Calculated properties

With DFT-PBEsol, we obtain for Sc2InGaO6 (R3) (+1.5% biaxial strain in the (0001) plane, other dimensions held) an electron band mass of 0.41 mₑ.
With PBE+U, we obtain for K2TaVO6 (Amm2) (-2.25% biaxial strain in the (001) plane) an electron band mass of 0.75 mₑ.
With TPSS, we obtain for Ge2O6Sn (#5) (+2% biaxial strain in the (010) plane) an electron band mass of 0.43 mₑ.
Calculations on Mg2Sb4SiSn (#82) with rev-vdW-DF2 yield an electron band mass of 0.06 mₑ.
With DFT-PBE, we obtain for ZnBeSeTe (P3m1) an electron band mass of 0.15 mₑ.
With DFT-PBEsol, we obtain for LiNaNb2O6 (#146) (+2% biaxial strain in the (0001) plane, other dimensions held) an electron band mass of 1.12 mₑ.
Calculations on HfN2Pb (#129) (on the lattice of PbTiN2) with vdW-DF yield an electron band mass of 0.21 mₑ.
With GLLB-SC, we obtain for ordered GeS0.5Se0.5 (#31) (-1.5% biaxial strain in the (010) plane, other dimensions held) an electron band mass of 0.30 mₑ.
With DFT-PBEsol, we obtain for ordered Cd0.75Zn0.25Te (#8) an electron band mass of 0.06 mₑ.
Calculations on F2Na4SrTe2 (#123) with PBE+D4 yield an electron band mass of 0.38 mₑ.
Calculations on K4ZnP2 (R-3m) with DFT-PBE yield an electron band mass of 0.27 mₑ.
Calculations on GaS (gallium(II) sulfide) (#166) (+1.2% biaxial strain in the (0001) plane) with DFT (LDA) yield an electron band mass of 0.17 mₑ.
Calculations on 2H-SSeW (-1% biaxial strain in the (0001) plane) with DFT (LDA) yield an electron band mass of 0.42 mₑ.
With DFT-PBE, we obtain for inverse spinel MgGa2O4 (Imma) (+2.25% uniaxial strain along [001]) (remark: doubtful: the differences between the cells may be largely numerical noise or rounding) an electron band mass of 0.25 mₑ.
Calculations on In3GaSe2S2 (P3m1) (-1% biaxial strain in the (0001) plane) with PBEsol+D3(BJ) yield an electron band mass of 0.11 mₑ.
Calculations on ordered Ta0.5Nb0.5N (#5) (-3.6% uniaxial strain along [100]) with DFT (LDA) (remark: doubtful: the gap is so narrow that the bands may be inverted) yield an electron band mass of 0.47 mₑ.
Calculations on Ca2GeN4Ti (#82) (-2% biaxial strain in the (001) plane) with DFT-PBE yield an electron band mass of 0.86 mₑ.
With RPBE, we obtain for AlInN4Sc2 (#8) (at 2.5 GPa) an electron band mass of 0.53 mₑ.
With MS2, we obtain for HfTi2SnO8 (Imm2) an electron band mass of 0.79 mₑ.
With DFT-PBEsol, we obtain for MnO6Se2 (#14) (+1.5% uniaxial strain along [001]) an electron band mass of 1.69 mₑ.
Calculations on HfLaNaO6Ti (#216) with DFT-PBE (remark: doubtful) yield an electron band mass of 0.67 mₑ.
With SCAN, we obtain for BaSrHf2O6 (P4/mmm) an electron band mass of 0.48 mₑ.
Calculations on AsBrPb4Te2 (#2) (P-1 order) with DFT-PBE (remark: doubtful) yield an electron band mass of 0.16 mₑ.
Calculations on HfO6Sr2Ti (#87) with DFT-r2SCAN (remark: doubtful) yield an electron band mass of 0.84 mₑ.